Computed values

monoclinic C2GeSi3 [P2_1, no. 4]; DFT-PBEsol; formation enthalpy: 0.13 eV atom⁻¹